Simulation summary

At the r²SCAN level, amorphous Co-Y-B (20 at.% Y and 13 at.% B, balance Co) (remark: a learned potential made the glass) shows a density ρ of 7.024 g/cm3, an average number of nearest neighbors per atom of 11.5, a bond length averaged over all bonds of 2.643 Å and an E_form of -0.0242 eV/atom.
At the r²SCAN level, amorphous Fe71W15B14 (remark: a learned potential made the glass) shows a density ρ of 9.820 g/cm3, an average number of nearest neighbors per atom of 12.3, a bond length averaged over all bonds of 2.551 Å and an E_form of 0.158 eV/atom.
At the r2SCAN+rVV10 level, amorphous Si75B25 oxide (remark: a learned potential made the glass) shows a density ρ of 2.145 g/cm3, an elastic modulus of 52.9 GPa, an average cation coordination number of 3.75, a bond length averaged over all bonds of 1.570 Å and an E_form of -2.86 eV/atom.
According to r2SCAN+rVV10, amorphous zinc tungsten gallium oxide (Zn0.77W0.14Ga0.09O1.325) (remark: a learned potential made the glass) has a density ρ of 5.957 g/cm3, an elastic modulus of 76.1 GPa, an average cation coordination number of 4.41, a bond length averaged over all bonds of 1.955 Å and an E_form of -1.77 eV/atom.
According to r2SCAN+rVV10, amorphous silicon aluminum boron oxide (Al/(Si+Al+B) = 0.24, B/(Si+Al+B) = 0.1) (remark: a learned potential made the glass) has a density ρ of 2.303 g/cm3, an elastic modulus of 68.5 GPa, an average cation coordination number of 3.94, a bond length averaged over all bonds of 1.635 Å and an E_form of -2.94 eV/atom.
At the r2SCAN+rVV10 level, amorphous tin germanium zinc aluminum oxide (Ge/(Sn+Ge+Zn+Al) = 0.25, Zn/(Sn+Ge+Zn+Al) = 0.1, Al/(Sn+Ge+Zn+Al) = 0.08) (remark: a learned potential made the glass) shows a density ρ of 5.742 g/cm3, an elastic modulus of 111 GPa, an average cation coordination number of 5.32, a bond length averaged over all bonds of 1.986 Å and an E_form of -1.81 eV/atom.
According to r2SCAN+rVV10, amorphous indium hafnium zinc oxide (Hf/(In+Hf+Zn) = 0.28, Zn/(In+Hf+Zn) = 0.16) (remark: a learned potential made the glass) has a density ρ of 7.525 g/cm3, an elastic modulus of 108 GPa, an average cation coordination number of 5.62, a bond length averaged over all bonds of 2.120 Å and an E_form of -2.37 eV/atom.
According to r²SCAN, amorphous Co-Zr-Fe (14 at.% Zr and 12 at.% Fe, balance Co) (remark: a learned potential made the glass) has a density ρ of 8.342 g/cm3, an average number of nearest neighbors per atom of 12.5, a bond length averaged over all bonds of 2.618 Å and an E_form of -0.0155 eV/atom.
According to r2SCAN+rVV10, amorphous Te-Ge-Se (30 at.% Ge and 11 at.% Se, balance Te) (remark: a learned potential made the glass) has a density ρ of 5.207 g/cm3, an elastic modulus of 20.7 GPa, an average number of nearest neighbors per atom of 2.66, a bond length averaged over all bonds of 2.629 Å and an E_form of 0.0188 eV/atom.
At the r2SCAN+rVV10 level, amorphous indium tin tungsten silicon oxide (Sn/(In+Sn+W+Si) = 0.34, W/(In+Sn+W+Si) = 0.18, Si/(In+Sn+W+Si) = 0.1) (remark: a learned potential made the glass) shows a density ρ of 6.338 g/cm3, an elastic modulus of 93.8 GPa, an average cation coordination number of 5.48, a bond length averaged over all bonds of 2.031 Å and an E_form of -1.99 eV/atom.
According to r2SCAN+rVV10, amorphous silicon aluminum calcium oxide (Al/(Si+Al+Ca) = 0.31, Ca/(Si+Al+Ca) = 0.1) (remark: a learned potential made the glass) has a density ρ of 2.440 g/cm3, an elastic modulus of 70.3 GPa, an average cation coordination number of 4.24, a bond length averaged over all bonds of 1.780 Å and an E_form of -3.07 eV/atom.
According to r2SCAN+rVV10, amorphous Zr90Ge5Te5 oxide (remark: a learned potential made the glass) has a density ρ of 5.435 g/cm3, an elastic modulus of 133 GPa, an average cation coordination number of 6.34, a bond length averaged over all bonds of 2.120 Å and an E_form of -3.43 eV/atom.
At the r2SCAN+rVV10 level, amorphous tin tungsten silicon oxide (W/(Sn+W+Si) = 0.18, Si/(Sn+W+Si) = 0.1) (remark: a learned potential made the glass) shows a density ρ of 6.050 g/cm3, an elastic modulus of 91.1 GPa, an average cation coordination number of 5.48, a bond length averaged over all bonds of 1.994 Å and an E_form of -1.92 eV/atom.
At the r2SCAN+rVV10 level, amorphous silicon aluminum boron zinc oxide (Al/(Si+Al+B+Zn) = 0.28, B/(Si+Al+B+Zn) = 0.2, Zn/(Si+Al+B+Zn) = 0.2) (remark: a learned potential made the glass) shows a density ρ of 2.869 g/cm3, an elastic modulus of 66.9 GPa, an average cation coordination number of 3.92, a bond length averaged over all bonds of 1.710 Å and an E_form of -2.71 eV/atom.
According to r2SCAN+rVV10, amorphous Zn57Ga32Sn11 oxide (remark: a learned potential made the glass) has a density ρ of 5.490 g/cm3, an elastic modulus of 96.8 GPa, an average cation coordination number of 4.40, a bond length averaged over all bonds of 1.958 Å and an E_form of -1.73 eV/atom.
According to a learned potential, amorphous Al36Y35Sc29 oxide has a density ρ of 4.090 g/cm3, a number of atoms per unit volume of 79.09 atoms/nm³ and an average cation coordination number of 5.588.
According to r2SCAN+rVV10, amorphous Sb33Se44S23 (remark: a learned potential made the glass) has a density ρ of 4.729 g/cm3, an elastic modulus of 21.7 GPa, a bond length averaged over all bonds of 2.562 Å and an E_form of -0.130 eV/atom.
According to r2SCAN+rVV10, amorphous hafnium zinc tin gallium oxide (Zn/(Hf+Zn+Sn+Ga) = 0.27, Sn/(Hf+Zn+Sn+Ga) = 0.25, Ga/(Hf+Zn+Sn+Ga) = 0.18) (remark: a learned potential made the glass) has a density ρ of 7.143 g/cm3, an elastic modulus of 128 GPa, an average cation coordination number of 5.40, a bond length averaged over all bonds of 2.036 Å and an E_form of -2.42 eV/atom.
At the r2SCAN+rVV10 level, amorphous Se-Te-Sb-Ge (28 at.% Te, 19 at.% Sb and 13 at.% Ge, balance Se) (remark: a learned potential made the glass) shows a density ρ of 5.095 g/cm3, an elastic modulus of 18.4 GPa, an average number of nearest neighbors per atom of 2.54, a bond length averaged over all bonds of 2.614 Å and an E_form of -0.103 eV/atom.
According to r2SCAN+rVV10, amorphous Al65B35 oxide (remark: a learned potential made the glass) has a density ρ of 2.808 g/cm3, an elastic modulus of 121 GPa, an average cation coordination number of 4.12, a bond length averaged over all bonds of 1.702 Å and an E_form of -2.96 eV/atom.
According to r2SCAN+rVV10, amorphous gallium magnesium zinc oxide (Mg/(Ga+Mg+Zn) = 0.3, Zn/(Ga+Mg+Zn) = 0.2) (remark: a learned potential made the glass) has a density ρ of 4.716 g/cm3, an elastic modulus of 112 GPa, an average cation coordination number of 4.56, a bond length averaged over all bonds of 1.952 Å and an E_form of -2.16 eV/atom.
At the r2SCAN+rVV10 level, amorphous As32Sb18Te32Se18 (remark: a learned potential made the glass) shows a density ρ of 5.362 g/cm3, an elastic modulus of 20.8 GPa, an average number of nearest neighbors per atom of 2.57, a bond length averaged over all bonds of 2.654 Å and an E_form of 0.0234 eV/atom.
According to r2SCAN+rVV10, amorphous AlSiBON (20.4 at.% Al, 15.4 at.% Si, 2.7 at.% B, 53.5 at.% O and 8 at.% N) (remark: a learned potential made the glass) has a density ρ of 2.811 g/cm3, an elastic modulus of 122 GPa, an average cation coordination number of 4.16, a bond length averaged over all bonds of 1.729 Å and an E_form of -2.77 eV/atom.
At the r²SCAN level, amorphous Fe35Co25Hf20Zr20 (remark: a learned potential made the glass) shows a density ρ of 9.399 g/cm3, an average number of nearest neighbors per atom of 12.4, a bond length averaged over all bonds of 2.811 Å and an E_form of -0.0225 eV/atom.
At the r2SCAN+rVV10 level, amorphous aluminum hafnium tantalum oxide (Hf/(Al+Hf+Ta) = 0.32, Ta/(Al+Hf+Ta) = 0.14) (remark: a learned potential made the glass) shows a density ρ of 6.312 g/cm3, an elastic modulus of 143 GPa, an average cation coordination number of 5.34, a bond length averaged over all bonds of 1.950 Å and an E_form of -3.34 eV/atom.
At the r2SCAN+rVV10 level, amorphous hafnium lanthanum silicon oxide (La/(Hf+La+Si) = 0.3, Si/(Hf+La+Si) = 0.18) (remark: a learned potential made the glass) shows a density ρ of 7.180 g/cm3, an elastic modulus of 99.9 GPa, an average cation coordination number of 6.13, a bond length averaged over all bonds of 2.191 Å and an E_form of -3.62 eV/atom.
According to r2SCAN+rVV10, amorphous Zr62Hf38 oxynitride with 20% N (remark: a learned potential made the glass) has a density ρ of 7.162 g/cm3, an elastic modulus of 145 GPa, an average cation coordination number of 6.23, a bond length averaged over all bonds of 2.135 Å and an E_form of -3.25 eV/atom.
At the r2SCAN+rVV10 level, amorphous Al72Hf28 oxide (remark: a learned potential made the glass) shows a density ρ of 5.448 g/cm3, an elastic modulus of 164 GPa, an average cation coordination number of 5.17, a bond length averaged over all bonds of 1.921 Å and an E_form of -3.37 eV/atom.
According to r2SCAN+rVV10, amorphous Al70Hf23Nb7 oxide (remark: a learned potential made the glass) has a density ρ of 5.205 g/cm3, an elastic modulus of 156 GPa, an average cation coordination number of 5.18, a bond length averaged over all bonds of 1.915 Å and an E_form of -3.32 eV/atom.
At the r2SCAN+rVV10 level, amorphous tin zinc tungsten oxide (Zn/(Sn+Zn+W) = 0.4, W/(Sn+Zn+W) = 0.15) (remark: a learned potential made the glass) shows a density ρ of 6.466 g/cm3, an elastic modulus of 103 GPa, an average cation coordination number of 5.22, a bond length averaged over all bonds of 2.010 Å and an E_form of -1.81 eV/atom.
According to r2SCAN+rVV10, amorphous silicon barium germanium oxide (Ba/(Si+Ba+Ge) = 0.17, Ge/(Si+Ba+Ge) = 0.1) (remark: a learned potential made the glass) has a density ρ of 3.115 g/cm3, an elastic modulus of 52.8 GPa, an average cation coordination number of 4.59, a bond length averaged over all bonds of 1.963 Å and an E_form of -2.91 eV/atom.
At the r2SCAN+rVV10 level, amorphous aluminum boron magnesium oxide (B/(Al+B+Mg) = 0.32, Mg/(Al+B+Mg) = 0.06) (remark: a learned potential made the glass) shows a density ρ of 2.781 g/cm3, an elastic modulus of 113 GPa, an average cation coordination number of 4.14, a bond length averaged over all bonds of 1.718 Å and an E_form of -2.98 eV/atom.